DFT results

Formula; System; Method; Remark; Harmonic wavenumber [cm-1]; Anharmonic wavenumber (Morse estimate) [cm-1]; Harmonic wavenumber with D in place of H [cm-1]
hydroxylated α-Al2O3(1-102), with 4.1 terminal OH and 4.1 bridging OH per nm²; band of the O-H stretch of OH bonded to Al (one mode per cell) at the reacting site before the step O-H* + SiMe3(NMe2) → O-SiMe3* + HNMe2, 1.2 nm² cell; r²SCAN+rVV10; such values missed their lab check in r2SCAN+rVV10; 3855; 3669; 2807